{"compound": "P42/nmc ZrO2(001) on P4/nmm BiOI(001)", "method": "r²SCAN+rVV10 with HSE06 band edges", "remark": "this method missed its lab check", "conduction band discontinuity ΔE_c (positive if higher in ZrO2) [eV]": 1.89}
{"compound": "Hf2N2S(0001) on PbS(100)", "method": "r²SCAN+rVV10 with HSE06 band edges", "remark": "this method missed its lab check", "conduction band discontinuity ΔE_c (positive if higher in Hf2N2S) [eV]": 0.81}
{"compound": "PbSe(100) on Ag2BaGeS4(001)", "method": "r²SCAN+rVV10 with HSE06 band edges", "remark": "this method missed its lab check", "conduction band discontinuity ΔE_c (positive if higher in PbSe) [eV]": -0.94}
{"compound": "P4/nmm PbBrF(001) on F-43m HfPdSn(100)", "method": "r²SCAN+rVV10 with HSE06 band edges", "remark": "this method missed its lab check", "conduction band discontinuity ΔE_c (positive if higher in PbBrF) [eV]": -0.25}
{"compound": "Fm-3m BaS(100) on Fm-3m PbTe(100)", "method": "r²SCAN+rVV10 with HSE06 band edges", "remark": "this method missed its lab check", "conduction band discontinuity ΔE_c (positive if higher in BaS) [eV]": 0.96}
{"compound": "MgSiAs2(001) on AlAs(100), fit 2", "method": "r²SCAN+rVV10", "remark": "not checked against measurements", "conduction band discontinuity ΔE_c (positive if higher in MgSiAs2) [eV]": 0.01}
{"compound": "ThCu2P2(0001) on PbBr2(001)", "method": "r²SCAN+rVV10 with HSE06 band edges", "remark": "this method missed its lab check", "conduction band discontinuity ΔE_c (positive if higher in ThCu2P2) [eV]": -0.51}
{"compound": "BiOI(001) on BeO(10-10)", "method": "r²SCAN+rVV10 with HSE06 band edges", "remark": "this method missed its lab check", "conduction band discontinuity ΔE_c (positive if higher in BiOI) [eV]": -6.22}
{"compound": "Fd-3m Ge(110) on F-43m AlP(110)", "method": "HSE06 hybrid DFT", "remark": "this method missed its lab check", "conduction band discontinuity ΔE_c (positive if higher in Ge) [eV]": 0.18}
{"compound": "NiO(100) on PbSe(100)", "method": "r²SCAN+rVV10 with HSE06 band edges", "remark": "this method missed its lab check", "conduction band discontinuity ΔE_c (positive if higher in NiO) [eV]": 3.42}
{"compound": "Bi4Si3O12(110) on Hf2N2S(01-11)", "method": "r²SCAN+rVV10 with HSE06 band edges", "remark": "this method missed its lab check", "conduction band discontinuity ΔE_c (positive if higher in Bi4Si3O12) [eV]": 0.96}
{"compound": "AgAlTe2(110) on Bi2O2S(021)", "method": "r²SCAN+rVV10 with HSE06 band edges", "remark": "this method missed its lab check", "conduction band discontinuity ΔE_c (positive if higher in AgAlTe2) [eV]": 1.70}
{"compound": "HfSiO4(110) on PbClF(001)", "method": "r²SCAN+rVV10 with HSE06 band edges", "remark": "this method missed its lab check", "conduction band discontinuity ΔE_c (positive if higher in HfSiO4) [eV]": 1.65}
{"compound": "PbClF(001) on MgO(100)", "method": "r²SCAN+rVV10 with HSE06 band edges", "remark": "this method missed its lab check", "conduction band discontinuity ΔE_c (positive if higher in PbClF) [eV]": -4.34}
{"compound": "Pnma PbBr2(100) on P-3m1 BaMg2Bi2(10-11)", "method": "r²SCAN+rVV10 with HSE06 band edges", "remark": "this method missed its lab check", "conduction band discontinuity ΔE_c (positive if higher in PbBr2) [eV]": -0.40}
{"compound": "AlGaAs2(100) [zincblende (110)] on Bi2O2Se(103)", "method": "r²SCAN+rVV10 with HSE06 band edges", "conduction band discontinuity ΔE_c (positive if higher in AlGaAs2) [eV]": 1.61}
{"compound": "Bi2SiO5(100) on MoO3(100)", "method": "r²SCAN+rVV10 with HSE06 band edges", "remark": "this method missed its lab check", "conduction band discontinuity ΔE_c (positive if higher in Bi2SiO5) [eV]": 2.42}
{"compound": "orthorhombic CaSnO3(100) on PbSe(110)", "method": "r²SCAN+rVV10 with HSE06 band edges", "remark": "this method missed its lab check", "conduction band discontinuity ΔE_c (positive if higher in CaSnO3) [eV]": 0.89}
{"compound": "Bi2SiO5(100) on GdTaO4(001)", "method": "r²SCAN+rVV10 with HSE06 band edges", "remark": "4f levels left out; this method missed its lab check", "conduction band discontinuity ΔE_c (positive if higher in Bi2SiO5) [eV]": -1.70}
{"compound": "SrNb2O6(010) on PbTe(110)", "method": "r²SCAN+rVV10 with HSE06 band edges", "remark": "this method missed its lab check", "conduction band discontinuity ΔE_c (positive if higher in SrNb2O6) [eV]": 0.84}
{"compound": "BiInO3(100) on BaSrTi2O6(100) [perovskite (110)]", "method": "r²SCAN+rVV10 with HSE06 band edges", "conduction band discontinuity ΔE_c (positive if higher in BiInO3) [eV]": 0.57}
{"compound": "R-3m KLuS2(10-14) on I4mm Pb2ZrTiO6(110) [perovskite (100)]", "method": "r²SCAN+rVV10 with HSE06 band edges", "remark": "this method missed its lab check", "conduction band discontinuity ΔE_c (positive if higher in KLuS2) [eV]": 1.45}
{"compound": "C2/c Bi2Se3O10(110) on R-3m YOF(01-12)", "method": "r²SCAN+rVV10 with HSE06 band edges", "remark": "this method missed its lab check", "conduction band discontinuity ΔE_c (positive if higher in Bi2Se3O10) [eV]": -1.79}
{"compound": "Bi2Te2S(0001) on t-HfO2(101)", "method": "r²SCAN+rVV10 with HSE06 band edges", "remark": "this method missed its lab check", "conduction band discontinuity ΔE_c (positive if higher in Bi2Te2S) [eV]": -3.31}